First-principles data

1. zinc-blende ZnS, Mo interstitial defect: r2SCAN (remark: the spin is unsure; a lower state may be missing) local magnetic moment on the Mo atom in charge state +1, within its PAW sphere 0.80 μB
2. hydroxylated α-Al2O3(0001) with 15.3 bridging OH per nm², reaction O-H* + O-Al(OH)2* → (O)2Al(OH)* + H2O (condensation; following O-H* + AlMe3 → O-AlMe2* + CH4 and then O-AlMe2* + H2O → O-AlMe(OH)* + CH4 and then O-AlMe(OH)* + H2O → O-Al(OH)2* + CH4; the grafted Al is bonded to one O and one OH of the surface), 1.37 nm² cell: rev-vdW-DF2//r2SCAN+rVV10 (remark: not checked against measurements) activation energy E_a 0.71 eV, E_a,rev (from adsorbed products) 0.36 eV
3. IrO2 (space group P42/mnm), bound N–vacancy pair, with the vacancy on the Ir site,, N next to 1 O, host O displaced off the lattice sites: r2SCAN q_Bader(N) 0.05 e, volume of the N atom's Bader basin 7.8 Å³
4. rutile TiO2 with 1 B for Ti and 1 Ta for Ti in 16 formula units, lowest arrangement found, stress-free, space group P1, the ideal rutile cell's axes a ≤ b: r2SCAN+rVV10 (remark: not checked against measurements; the rutile cell can't hold a distortion that may lower it; the cell is polar, so this may be a frozen ferroelectric's response; undoped rutile TiO2 comes out much too soft; includes local shifts around the defects) ionic polarisation using formal charges 15.5 μC/cm²
5. Si3N4 on the polar faces of Al0.25Ga0.75N, N vacancy (charge 0; spin moment 1 μB; 5.8 Å into the Al0.25Ga0.75N from the interface at the N face (000-1) of Al0.25Ga0.75N; nearest its centre are Al at 1.8 Å, Ga at 1.8 Å and Ga at 1.9 Å) in a stack: PBEsol on HSE06 geometries (remark: atoms' shifts narrowly missed their lab check; one small model of the interface) initial-state N 1s binding-energy shift caused by the defect (mean over 2 atoms 3.1 Å from the defect's centre, the highest in value of 3 sorts there) 0.09 eV, defect-induced ΔE_B(N 1s) (initial state, one atom 3.2 Å from the defect center, 3rd highest of 3 distinct values there) -0.27 eV, initial-state N 1s CLS due to the defect, average of 2 atoms at r = 3.2 Å from the defect center, the 2nd highest of 3 sets at that distance -0.08 eV, initial-state N 1s core-level shift (CLS) in binding energy due to the defect for a single atom at 3.2 Å from its centre (highest in value of 3 inequivalent sites there) 0.06 eV, mean defect-induced chemical shift of the nitrogen 1s binding energy (initial state, 3 atoms at 3.3 Å from the defect centre) -0.23 eV, defect-induced Ga 2p core-level binding-energy shift without final-state effects, for an individual atom 3.3 Å from the defect centre -0.15 eV
6. p(2×2)-reconstructed clean Si(100) with buckled dimers, one impact of a neutral 25 eV C atom, incident along the normal, on a line that passes 1.79 Å from Si at the top and 0.84 Å from Si 1.4 Å below the top, slab at 0 K, depths below the host's highest atom, negative above it: r2SCAN molecular dynamics (remark: one trajectory, not a mean) net potential-energy increase ΔE_p after 18.4 fs 7.52 eV, net potential-energy increase ΔE_p after 19 fs 7.54 eV, net potential-energy increase ΔE_p after 39.3 fs 5.25 eV, net potential-energy increase ΔE_p after 71.4 fs 10.11 eV, net potential-energy increase ΔE_p after 163.8 fs 15.18 eV, net potential-energy increase ΔE_p after 286.3 fs 11.89 eV
7. Zn/Sn co-doped rocksalt AlN with 25% Zn and 25% Sn on the cation sites, stress-free, one quasi-random Al24Zn12Sn12N48 cell: LDA (remark: the same calculation in r2SCAN+rVV10 missed its lab check) E − E_wz 388.2 meV per formula unit
8. the reaction Ti(CH3)2Cp2* → Ti(cyclo[CCHCHCHCH])(CH3)2(Cp)* + H* on Si-terminated C54-TiSi2(111) precovered with 5.5 I per nm², 1.82 nm² cell: rev-vdW-DF2 (remark: this method missed its lab check on clean surfaces' barriers; the surface itself rearranges; the layer rearranges into a higher form than its reference, and a lower one may exist) intrinsic activation energy of the surface step, from the adsorbed reactant 1.38 eV, transition-state energy relative to the gas-phase reactant 0.82 eV